Computed values

LAK + Landauer transport run on fcc Rh(111) / D022 Al3Ti(112) junction, bottom layer named first, 13:3 surface-cell coincidence, residual strain ≤ 2.2%, close-packed rows at 21° to those of the preceding crystal (remark: the same calculation in r2SCAN missed its lab check on sharp joins of pure metals; an idealized interface) finished: specific resistance = 1.46 fΩ m², mean electron reflection probability (incident from the lower Rh) = 83.0 %, mean electron reflection probability (incident from the upper Al3Ti) = 27.1 %, Landauer conductance per area = 0.3774 ×10¹⁵ S/m²
PBE0-D3(BJ)//ωB97X-D3(BJ) run on gaseous GeHF3, name: trifluorogermane (remark: not checked against measurements) finished: adiabatic ionization energy = 13.03 eV, adiabatic electron affinity = 0.68 eV, anion vertical detachment energy = 2.96 eV
r2SCAN on HSE06 geometries run on alpha-quartz SiO2 (P3221), vacancy of Si next to interstitial H, charge -2, spin 1/2, about C1 symmetry, nucleus: O with 2 Si at 1.60 to 1.81 Å, part of the defect, 2.49 Å from the atom with the most spin (remark: in a test radical the isotropic part was over 25% off the all-electron value) finished: isotropic ¹⁷O hyperfine coupling a = -20.2 MHz, axial ¹⁷O hyperfine coupling b (A∥ = a + 2b) = -6.25 MHz
PBE0-D3(BJ)//ωB97X-D3(BJ) run on gaseous FeI2(CO)4, name: tetracarbonyldiiodoiron (remark: not checked against measurements; probably a little low, as the bonds to iodine come out too short) finished: vertical electron affinity = 1.91 eV, anion vertical detachment energy = 3.46 eV